Calculated properties

Formula & Case & Theory & Remark & Result \\
\hline
pristine CoSi$_{2}$(111) terminated by a complete Si–Co–Si triple layer & C atom (in CF2; bonded to 2 F, and to Si and Co of the surface) of reacted CF3 (split into CF2 (on Co and Si) and F (on Si)), coverage 0.91 per nm² & RPBE ΔSCF on r2SCAN+rVV10 geometries & not checked against measurements; other products may be lower & ΔE$_{B}$(C 1s) relative to C bound to 4 H in CH$_{4}$(g), with the adsorbate-free work function φ added to the Fermi-referenced E$_{B}$ 0.75 eV \\
pristine Mo(110) & reaction MoCl5 → MoCl4* + Cl* at a full inhibitor layer of trimethoxy(phenyl)silane (bound by SiPh(OMe)3 → SiC9H13O3* + ½ H2; 1.3 per nm²), less one molecule per cell,, 1.54 nm² cell, gas at 10 Pa & transition-state theory on r2SCAN+rVV10 & not checked against measurements; an upper limit; other bonds change too; the adsorbed precursor is ionized, so this holds only at about one per cell; with estimated vibrations & common logarithm of the net per-site reaction rate in s⁻¹ at 250 °C, competition from other reactions ignored 4.1; common logarithm of the net per-site reaction rate in s⁻¹ at 400 °C, competition from other reactions ignored 4.1; common logarithm of the net per-site reaction rate in s⁻¹ at 550 °C, competition from other reactions ignored 4.0 \\
bare Cu(111) & full inhibitor layer of (diethylamino)trimethylsilane (bound by SiMe3(NEt2) → SiC7H18N* + ½ H2), 1.48 nm² cell, 1.3 molecules per nm² & optB88-vdW//r2SCAN+rVV10 & r2SCAN+rVV10 missed its lab check on layers' densities and losses; the full layer is unfavourable at 200 °C and 100 Pa; this layer may not form & reaction energy per molecule, averaged over the layer -0.15 eV; reaction energy of putting back the most weakly held molecule -0.08 eV \\
gas-phase reaction TiCl3(OtBu) → TiCl3(OH) + Me2C=CH2 & - & transition-state theory on PBE0-D3(BJ) & not checked against measurements & common logarithm of the unimolecular rate coefficient in the high-pressure limit (s⁻¹), 200 °C -4.5; common logarithm of the unimolecular rate coefficient in the high-pressure limit (s⁻¹), 300 °C -1.3; common logarithm of the unimolecular rate coefficient in the high-pressure limit (s⁻¹), 400 °C 1.0 \\